Calculated properties

HSE06 ΔSCF on r²SCAN geometries run on hexagonal gallium mononitride, defect pair of Al substituting for Ga and Sn substituting for Ga, charge +1, atom: Sn with 4 N at 2.04 to 2.05 Å, part of the defect (remark: such values missed their lab check, which had only other elements) finished: core-level Sn 3d binding-energy shift (relative to Sn on Ga's site at charge +1) = 0.00 eV
r²SCAN ΔSCF run on cubic diamond (carbon), defect pair of O at a substitutional site and Sn at a substitutional site, charge +2, atom: Sn with 6 C at 1.87 to 2.57 Å and 1 O at 1.93 Å, part of the defect (remark: such values missed their lab check, which had only other elements; one k-point can split like atoms by about 0.3 eV) finished: core-level Sn 3d binding-energy shift (relative to Sn on C's site at charge 0) = 2.76 eV, initial-state part of the Sn 3d shift (relative to Sn on C's site at charge 0) = 2.62 eV, final-state (screening) part of the Sn 3d shift (relative to Sn on C's site at charge 0) = 0.14 eV
r²SCAN ΔSCF run on monoclinic hafnium(IV) oxide (No. 14), defect pair of In substituting for Hf and Sn substituting for Hf, charge -1, atom: Sn with 7 O at 2.04 to 2.43 Å, part of the defect (remark: such values missed their lab check, which had only other elements) finished: core-level Sn 3d binding-energy shift (relative to Sn on Hf's site at charge 0) = -0.23 eV, initial-state part of the Sn 3d shift (relative to Sn on Hf's site at charge 0) = -0.24 eV, final-state (screening) part of the Sn 3d shift (relative to Sn on Hf's site at charge 0) = 0.01 eV